Simulation summary

Formula; Symmetry; Functional; Remark; Formation energy referenced to the Fm-3m phases of CaF2 and MgF2 [meV atom⁻¹]
Ca3 F8 Mg1; Pm-3m; DFT-PBE; doubtful: it includes the strain energy of another functional's geometry; 29.07
Ca1 F8 Mg3; Pm-3m; DFT-PBE; doubtful: it includes the strain energy of another functional's geometry; 35.73
CaMgF4; P4/mmm; PBE+D3; doubtful: the cell and its end members may not have kept one structure; 42.42